| Crystal | Case | Theory | Remark | Zero-point correction to the activation barrier (from the adsorbed state) [eV] | Zero-point correction to the transition-state energy (relative to the separated reactants) [eV] |
|---|---|---|---|---|---|
| hydroxylated (101) surface of α-cristobalite SiO2, 4.9 OH nm⁻², all single silanols | reaction OH* + CF3COOH → O2CCF3* + H2O (surface group's replacement), surface supercell of 1.63 nm² | r2SCAN+rVV10 | the saddle covers only a later part of the step | 0.00 | 0.04 |